Calculated properties

| formula | symmetry | method | result |
|---|---|---|---|
| orthorhombic AlInSiO4 | Pna21 | r²SCAN | atomization energy per atom 5.81 eV/atom |
| cubic PbZr3H | Pm-3m | r²SCAN | formation energy from the elements -0.36 eV/atom |
| defect chalcopyrite Hg2GeSe4 | - | a calculation of effective masses (r2SCAN on HSE06's structure, without spin-orbit coupling) | ⟨m_h*⟩ 0.74 m₀; DOS effective mass of electrons m_de 0.11 m₀; lightest principal electron mass 0.11 m₀; heaviest principal electron mass 0.13 m₀; energy separation to the next conduction band at the CBM 1.77 eV; m*_DOS,h 1.87 m₀ |
| orthorhombic Al2Sr3N4 | Pnna | r²SCAN | formation energy from the elements -1.21 eV/atom |
| orthorhombic Zn2Ba | Imma | r²SCAN | calculated E_g 0.00 eV |
| orthorhombic Hf2CeO6 | Pca21 | r²SCAN | lowest principal piezoelectric d coefficient (E ∥ polar axis) -1.8 pC/N; largest squared coupling factor of the thickness-shear mode 14.3 %; highest e31,f of a substrate-clamped film 4.29 C/m2; maximum piezoelectric energy-harvesting FOM (e31,f)²/(ε_0ε_r) 61.7 GPa |
| Cs2KVF6 | Fm-3m | GGA-PBEsol | isochoric thermal pressure coefficient γ_V at 300 K calculated with PBEsol 3.40 MPa/K; adiabatic temperature rise per unit pressure at 300 K (PBEsol) 13.2 K/GPa |
| orthorhombic AlCsBr4 | Pnma | HSE | calculated E_g (direct) 5.63 eV |
| orthorhombic PtNaSi | Pnma | r2SCAN+rVV10 | magnetic moment per atom 0.00 μB per atom |
| trigonal AlAsO4 | P3121 | HSE | calculated E_g (direct) 6.35 eV |
| BaHf2S4 | P2/m | r2SCAN+rVV10 | formation energy from the elements -1.94 eV/atom |
| orthorhombic Al2SrSe4 | Cccm | G0W0@r2SCAN | calculated target G0W0 bandgap for the scissors-shifted spectrum 4.73 eV; calculated E_g (G0W0) 4.73 eV |
| cubic Y4Ge3 | I-43d | a learned potential, at 300 K with vibrations, on a structure that the potential relaxed and DFT didn't | V(300 K) from an ML potential including phonons 24.52 Å^3/atom |
| orthorhombic Li2KAs | Pmmn | GGA-PBE | cell volume per atom 23.8 Å^3/atom |
| orthorhombic AuBeF3 | I212121 | r²SCAN | formation energy from the elements -2.32 eV/atom |
| orthorhombic SnInCl3 | Cmcm | r2SCAN+rVV10 | calculated E_g 2.11 eV |